DFT (r2SCAN) gives F3 Li1 Mn1 O1 in P21 a highest spin moment of any atom of 2.900 μB.
DFT-PBE gives Al1 Pt1 in R-3m a ρ of 12.18 g/cm^3, an average nearest-neighbor distance ⟨dNN⟩ of 2.643 Å, an a-axis lattice constant of 2.935 Å, a length of lattice vector c of 12.18 Å and a mean distance between the aluminum site and the 12 closest atoms of 2.789 Å. As measured, Al1 Pt1 (P213) has a density of 12.8 g/cm³ (X-ray).